Computed values

optB88-vdW predicts that Sr2TiSnO6 in I4/m (-4.5% biaxial strain in the (100) plane, other dimensions held) has a strain energy E_s of 70.73 meV/atom and an average in-plane stress (σ_xx + σ_yy)/2 (tensile > 0) of -21.68 GPa. GFN1-xTB (tight binding) predicts that Co2NiSi6 in P-3m1 (+2.4% uniaxial strain along [0001]) has a strain energy E_s of 3.108 meV/atom and a σ (uniaxial, tension positive) of 2.968 GPa. LDA gives AgLaNCl in R3m (+2% isotropic strain within the (0001) plane) a strain energy E_s of 6.725 meV/atom and an average in-plane stress (σ_xx + σ_yy)/2 (tensile > 0) of 2.778 GPa. PET-OMat-S (machine-learned potential) gives Cd3Hg2Se5 in I-4m2 (-1.2% isotropic strain within the (110) plane) a strain energy E_s of 1.163 meV/atom and an average in-plane stress (σ_xx + σ_yy)/2 (tensile > 0) of -0.503 GPa. MACE-MPA-0 (machine-learned potential) predicts that Sr2TiRuO6 in I4/m (-1.2% isotropic strain within the (100) plane) has a strain energy E_s of 2.892 meV/atom and an average in-plane stress (σ_xx + σ_yy)/2 (tensile > 0) of -3.114 GPa. rigid-ion Morse (force field) predicts that MgZnO2 in R3m (-2.25% biaxial strain in the (10-10) plane, other dimensions held) has a strain energy E_s of 12.06 meV/atom and an average in-plane stress (σ_xx + σ_yy)/2 (tensile > 0) of -7.587 GPa. MACE-MPA-0 (machine-learned potential) predicts that CoTe in P63/mmc (+1.5% biaxial strain in the (0001) plane, other dimensions held) has a strain energy E_s of 5.748 meV/atom and an average in-plane stress (σ_xx + σ_yy)/2 (tensile > 0) of 3.358 GPa. PET-OMAD-S (machine-learned potential) gives Si3Sb4 in P6_3/m (+3% strain along the [1-100] axis, no transverse cell relaxation) a strain energy E_s of 3.988 meV/atom and a σ (uniaxial, tension positive) of 1.365 GPa. GFN1-xTB (tight binding) gives Al4P3As in Cm (-3.6% strain along the [010] axis, no transverse cell relaxation) a strain energy E_s of 11.71 meV/atom and a σ (uniaxial, tension positive) of -5.059 GPa. r²SCAN gives zincblende GeC in F-43m (ε_[111] = +2.4%, uniaxial) a strain energy E_s of 9.293 meV/atom and a σ (uniaxial, tension positive) of 10.24 GPa. r²SCAN predicts that ThHg2 in P63/mmc (-2.4% biaxial strain in the (10-10) plane) (remark: doubtful) has a strain energy E_s of 12.14 meV/atom. SevenNet-l3i5 (machine-learned potential) gives KLaNbRuO6 in F-43m (ε_[111] = +1.5%, uniaxial) a strain energy E_s of -5.105 meV/atom and a σ (uniaxial, tension positive) of 0.002 GPa. GFN1-xTB (tight binding) gives RuO2 in P42/mnm (-0.5% uniaxial strain along [001]) a strain energy E_s of 0.296 meV/atom and a σ (uniaxial, tension positive) of -1.319 GPa. PET-OMAD-S (machine-learned potential) predicts that Hf2Zr2WC5 in R-3m (+0.5% isotropic strain within the (0001) plane) has a strain energy E_s of 0.905 meV/atom and an average in-plane stress (σ_xx + σ_yy)/2 (tensile > 0) of 2.413 GPa. PET-OMat-S (machine-learned potential) predicts that MnTi2O4 in Fd-3m (+3% uniaxial strain along [001]) has a strain energy E_s of 1.979 meV/atom and a σ (uniaxial, tension positive) of 2.334 GPa. Stillinger-Weber (force field) predicts that a nanosheet of WS2 (under an in-plane biaxial strain of -2%) has a strain energy E_s of 11.54 meV/atom and an average in-plane stress σ_2D (+ tensile, − compressive) of -3.421 N/m.